Computed values

| Crystal | Symmetry | System | Theory | Result |
|---|---|---|---|---|
| CoTcTi2 | Fm-3m, #225 | (1 1 1) surface plane | DFT-r2SCAN | surface energy 2.88 J/m2 |
| δ′-LiAl3 | Pm-3m | - | DFT-r2SCAN | bulk modulus 70 GPa |